First-principles data

amorphous In-Ga-Zn oxide (In:Ga:Zn = 10:1:1), O atom (bonded to 3 In; to 4 In without the defect; 1.89 Å from the defect) at interstitial H (charge +1; as a hydroxyl; nearest metals In at 2.8 Å, In at 2.9 Å, In at 2.9 Å, In at 3.0 Å and In at 3.0 Å) by r²SCAN (remark: not checked against measurements; a learned potential made the glass; includes a lasting rearrangement of the glass; without the cell's charged background, about 0.2 eV higher per unit of positive charge; with the core hole its sign may differ) => ΔE_B(O 1s, initial state) with respect to the pristine-film O average -0.18 eV, initial-state O 1s core-level shift (CLS) from the same atom's binding energy in the pristine structure -0.48 eV
amorphous In-Ga-O with In:Ga = 2:1, O atom (neighbours Ga at 1.85 Å (which has 4 O), In at 2.08 Å (4 O), In at 2.16 Å (6 O)), sample 6, generated by quenching, no defect introduced by r²SCAN (remark: not checked against measurements; a learned potential made the glass) => ΔE_B(O 1s, initial state) with respect to the pristine-film O average 0.07 eV
amorphous In-Ga-Zn oxide (In:Ga:Zn = 3:1:1), O atom (bonded to 4 In; 2.32 Å from the defect) at an O vacancy holding one H (charge +1; as H on metal; the missing O was bonded to 4 In; nearest metals In at 2.1 Å, In at 2.3 Å, In at 2.3 Å, In at 2.5 Å and In at 3.1 Å) by r²SCAN (remark: not checked against measurements; a learned potential made the glass; without the cell's charged background, about 0.2 eV higher per unit of positive charge; with the core hole its sign may differ) => ΔE_B(O 1s, initial state) with respect to the pristine-film O average -0.11 eV, initial-state O 1s core-level shift (CLS) from the same atom's binding energy in the pristine structure -0.07 eV
a-In–Ga–Zn–O with cation ratio In:Ga:Zn = 2:3:1, O atom (neighbours Ga at 1.82 Å (which has 4 O), In at 2.13 Å (5 O), In at 2.15 Å (6 O); 3.06 Å from the defect) at interstitial H (charge -1; as H on metal; nearest metals In at 1.9 Å, In at 2.0 Å, Ga at 2.7 Å, In at 3.1 Å and Zn at 3.2 Å) by r²SCAN (remark: not checked against measurements; a learned potential made the glass; usually not the lowest form at this charge; includes a lasting rearrangement of the glass; without the cell's charged background, about 0.2 eV higher per unit of positive charge; with the core hole its sign may differ) => ΔE_B(O 1s, initial state) with respect to the pristine-film O average -0.24 eV, initial-state O 1s core-level shift (CLS) from the same atom's binding energy in the pristine structure -0.84 eV